Sn3Si5 in P3m1, No. 156, constrained to the Ge3Si5 lattice by revPBE → calculated band-gap energy 0.00 eV